DFT results

lead titanate (space group P4mm) (biaxially strained by +2.25% in the (001) plane, cell otherwise fixed) was studied in DFT (PBEsol), where its softest optical mode frequency at q = 0 (negative if unstable) equals 80.25 cm-1.
Ni3Si (space group Pm-3m) (+1.6% uniaxial strain along [111], other dimensions held) was studied in DFT (PBEsol) (remark: without LO-TO splitting), where its top zone-centre optical mode equals 330 cm-1.